MoSSe (P-6m2), +1.5% biaxial strain in the (0001) plane, other dimensions held
functional: PBE+D3(BJ)
mean NN distance: 2.474 angstrom
shortest Mo–neighbor distance in the first coordination shell: 2.426 angstrom
longest Mo–neighbour distance in the first coordination sphere: 2.523 angstrom

cubic In3GaP4 (P-43m, cubic), ε_[110] = -1.2%, uniaxial
functional: PET-OMat-S (machine-learned potential)
lowest optical phonon frequency at Γ (imaginary shown as negative): 63.50 cm^-1

monoclinic Nb3ZrN4 (C2/m, monoclinic), in the unit cell of Hf3ZrN4
functional: r2SCAN
mean density of states in a window of roughly ±0.2 eV centred on EF: 0.336 states/eV per atom

ilmenite-type MgSnO3 (R-3, rhombohedral)
functional: optB88-vdW
conduction-band effective mass: 0.30 m_0

trigonal Nb2CN (P3m1, trigonal), ε_[1-100] = +3.6%, uniaxial
functional: optB88-vdW
mean density of states in a window of roughly ±0.2 eV centred on EF: 0.644 states/eV per atom
Fermi velocity averaged over the Fermi surface: 3.920 10⁵ m/s

tetragonal V2CN (P4/mmm, tetragonal), in the unit cell of Ti2CN
functional: PBE
mean NN distance: 2.144 angstrom
⟨dNN⟩ (V site, 6-fold coordination): 2.144 angstrom

GeSiO4 (I41md), +0.5% uniaxial strain along [110]
functional: PBEsol
mean transverse strain ε_trans: -0.157 %

trigonal Ga2NP (P3m1, trigonal), pressure: 10 GPa
functional: PBEsol
lattice constant a: 3.405 angstrom
unit cell dimension c: 5.725 angstrom
density ρ: 5.327 g/cm3
mean NN distance: 2.019 angstrom
shortest N–neighbor distance in the first coordination shell: 1.920 angstrom
longest N–neighbour distance in the first coordination sphere: 2.032 angstrom